Calculated properties

Within HSE06, K3Cu2AgC6 (C2/m) (remark: doubtful: it includes the strain energy of another functional's geometry) is found to have a mixing energy relative to KCuC$_2$ and KAgC$_2$ in the P4/mmm structure of 0.621 meV atom⁻¹.